Simulation summary

When Ga substituting for Ge (3-fold site) in ZrGe2N4 (R3m) (1 in 8) is calculated with OFR2, the net spin magnetization integrated over the cell is 0.963 Bohr magnetons and the largest atomic spin magnetic moment is 0.064 Bohr magnetons. We ran HSEsol on a (10-10)-oriented surface of CuAu5 (P-62m) (film thickness 12.7 Å) and found that its calculated band-gap energy is 0.00 eV. When Al2In2CaSrTeSe7 (P1) is calculated with r2SCAN meta-GGA, the me* is 0.27 mₑ. When arsenic incorporated on the sulfur sublattice (site 6 of 8) in TaZrHf2S8 (Cm) (on 1 of 16 sublattice sites) is calculated with r2SCAN+D3(BJ), the electronic DOS in a window of about ±0.4 eV centered on the Fermi energy is 0.219 states/eV per atom. We ran r2SCAN meta-GGA on neutral indium on the yttrium site in In7Y (Fm-3m) (32-site supercell) and found that its average outward movement of the atoms coordinating the defect site is -0.003 Å and its maximum displacement of a host atom from its unrelaxed position is 0.033 Å. We ran DFT (PBEsol) on fluorine incorporated on the oxygen sublattice (4-fold site) in CuPr2BaO5 (P4/mbm) (on 1 of 20 sublattice sites) and found that its cell length a is 6.600 Å, its unit-cell parameter c is 5.814 Å, its ⟨d⟩ from the doped site to its 4 NNs is 2.536 Å and its ΔV/V (per-atom volumes) is 0.765 %. We ran MGGAC on tellurium incorporated on the bromine sublattice in a sheet of CuC2NH2Br (25% Te-doped) (remark: doubtful) and found that its electron affinity is 4.35 eV. We ran HISS on a (100)-oriented surface of Ni6RhW (I4/mmm) (film thickness 9.1 Å) (remark: doubtful) and found that its electron work function is 4.39 eV. When a (001)-oriented surface of AuO (C2/c) (film thickness 7.7 Å) is calculated with DFT-LDA, the electronic DOS in a window of about ±0.2 eV centered on the Fermi energy is 0.827 states/eV per atom. When ordered PdSe0.25S1.75 (R3) is calculated with r2SCAN meta-GGA, the calculated band-gap energy is 0.00 eV. When a (110)-oriented surface of BiSn4Te5 (I4/m) (film thickness 14.1 Å) is calculated with HSE06 hybrid DFT, the electron work function is 3.73 eV. We ran HISS on a two-dimensional structure of BiSb2GaSe6 and found that its calculated largest gap near EF is 1.306 eV and its calculated energy gap between occupied and unoccupied states is 1.306 eV.